| Formula | Symmetry | Functional | Cu6SnWSe8–Cu6SnWS8 mixing energy (F-43m endmembers as reference) [meV atom⁻¹] |
|---|---|---|---|
| Cu6SnWSe4S4 | Imm2 | B3LYP+SOC | 3.173 |
| Cu6SnWSe7S | R3m | r²SCAN+SOC | 5.880 |